DFT results

RuLa2CaO6 (space group P21/c, #14), neutral Ca_Ru, 40-site supercell, all Δμ = 0 relative to the elemental phases | HSE (remark: doubtful: it includes the strain energy of another functional's geometry) | energy of formation -1.9 eV
Hf4Cu4Ge2Si2BiSb3 (space group Fmm2, #42) | r2SCAN+SOC | density of electronic states g(E) within roughly 0.4 eV on either side of the Fermi level 0.223 states/eV per atom
Sn2AgAu7Sb2 (space group C2/m, #12) | HSE | density of electronic states g(E) within roughly 0.4 eV on either side of the Fermi level 0.312 states/eV per atom
hexagonal LaH3O3 (space group P63/m, #176), (0001) slab, slab thickness = 3.8 Å | r²SCAN | electron affinity χ 1.1 eV
α-Ga4GeO8 (space group C2/m), S substituting for O (next to 2 Ga and 1 Ge), 12.5% S | HSE | theoretical largest energy gap near the Fermi level 0.934 eV | theoretical energy gap between occupied and unoccupied states 0.934 eV
ordered Sn0.4Ge0.6Se0.8Te0.2 (space group Cm, #8), (010) slab, slab thickness = 4.1 Å | r2SCAN+SOC (remark: doubtful: it includes the strain energy of another functional's geometry) | surface energy γ 0.2 J m-2
MnW3V4 (space group P4/mmm, #123), neutral vanadium antisite on the Mn site, 32-site supercell, all Δμ = 0 relative to the elemental phases | SOGGA11 (remark: doubtful: it includes the strain energy of another functional's geometry) | energy of formation 0.6 eV
AlGaIrCa (space group R3m, #160), neutral V_Al, 52 atoms/cell | AM05 | density of electronic states g(E) within roughly 0.4 eV on either side of the Fermi level 0.438 states/eV per atom